Compound	System	Theory	Remark	²⁹Si a_iso [MHz]	Axial component b of the ²⁹Si hyperfine tensor (A∥ = a + 2b) [MHz]
4H-SiC	C on the Si site neighboring N incorporated on the C sublattice, 4H polytype, charge 0, spin 1/2, on the hexagonal site of C and the quasi-cubic site of Si, about Cs symmetry, nucleus: Si with 4 C at 1.87 to 1.90 Å, 2.66 Å from the atom with the most spin, mean of 2 alike	DD-PBE0 on HSE06 geometries	the isotropic part lacks core polarization	-67.9	-3.65